First-principles data

1. rhombohedral PdAu(11-20) slab in R-3m, rhombohedral, 8.5 Å thick film: r²SCAN (remark: doubtful: it includes the strain energy of another functional's geometry) γ_surf 1.48 J m⁻²
2. cubic HfW(1 1 0) slab in Pm-3m, cubic, 9.3 Å thick film: MACE-MPA-0 (machine-learned potential) γ_surf 2.18 J m⁻²
3. Mo2CSi in Pmn21, (100) surface, 6.0 Å film: LDA (remark: doubtful: it includes the strain energy of another functional's geometry) γ_surf 3.05 J m⁻²
4. orthorhombic CoNi3B2(1 1 0) slab in Fmm2, orthorhombic, 3.6 Å thick film: PET-OMat-S (machine-learned potential) γ_surf 2.25 J m⁻²
5. monoclinic TaNbO5(0 1 0) slab in P2_1/m, monoclinic, 3.8 Å thick film: GGA-PBE (remark: doubtful: it includes the strain energy of another functional's geometry) γ_surf 0.51 J m⁻²
6. antiferrodistortive strontium titanate(1 0 0) slab, 8.2 Å thick film: CHGNet 0.3.0+D3(BJ) (machine-learned potential) γ_surf 1.25 J m⁻²
7. monoclinic TiIrSi2(0 0 1) slab in P2_1/m, monoclinic, 12.0 Å thick film: PET-OMat-S (machine-learned potential) γ_surf 1.83 J m⁻²
8. orthorhombic Hf2TiN3(0 0 1) slab in Immm, orthorhombic, 9.4 Å thick film: CHGNet 0.3.0 (machine-learned potential) γ_surf 1.24 J m⁻²
9. monoclinic HfO2 in P21/c, (001) surface, 10.3 Å film: AM05 (remark: doubtful: it includes the strain energy of another functional's geometry) γ_surf 1.59 J m⁻²
10. Fe in Fm-3m, (111) surface, 9.8 Å film: GGA-PBEsol (remark: doubtful: the reference from which the result counts may be unsound) γ_surf 3.13 J m⁻² [measured: Fe (Im-3m): mean surface energy = 2.1 J/m² (generally measured just below the melting point)]
11. hexagonal Na3P in P63/mmc, (0001) surface, 17.7 Å film: PBE+D3(BJ) (remark: doubtful: it includes the strain energy of another functional's geometry) γ_surf 0.52 J m⁻²
12. rhombohedral ScZnAlO4(11-20) slab in R3m, rhombohedral, 8.0 Å thick film: r²SCAN (remark: doubtful: it includes the strain energy of another functional's geometry) γ_surf 1.34 J m⁻²